First-principles data

## LiF$_5$ [I4$_1$/amd]
r²SCAN+D3(BJ) results
remark: doubtful: it includes the strain energy of another functional's geometry
formation energy: -0.8 eV per atom

## Bi$_3$Al$_2$Ga [P3m1]
PET-OMat-S (machine-learned potential) results
formation energy: 0.1 eV per atom

## Ca3Ga [P4/mmm]
PBEsol results
formation energy: -0.2 eV per atom

## Zn$_2$Mg$_5$Se$_3$Te$_4$ [R3m]
PBEsol results
formation energy: -0.8 eV per atom

## zinc antimonate [P-31m]
LDA results
formation energy: -1.7 eV per atom

## Fe7Re6 [R-3m]
mBEEF results
remark: doubtful: it includes the strain energy of another functional's geometry
formation energy: 0.1 eV per atom

## InCs$_2$Cl$_5$ [P4/mmm]
PBEsol+D3(BJ) results
remark: doubtful: it includes the strain energy of another functional's geometry
formation energy: -1.8 eV per atom

## InGa2AlSb4 [Ama2]
PBEsol+D3 results
remark: doubtful: it includes the strain energy of another functional's geometry
formation energy: -0.1 eV per atom

## CdBa$_3$O$_4$ [Amm2]
WC results
formation energy: -2.1 eV per atom

## CuBa$_2$O$_2$Cl$_2$ [I4/mmm]
r2SCAN results
formation energy: -2.4 eV per atom

## In$_4$Cu$_4$Pb$_3$Mg$_3$ [C2/m], C2/m order with 75% unlike pairs
PET-OMAD-S (machine-learned potential) results
formation energy: 0.1 eV per atom

## Al$_3$In$_3$PSb$_5$ [Pmm2]
MS-PBEl results
remark: doubtful: it includes the strain energy of another functional's geometry
formation energy: 0.1 eV per atom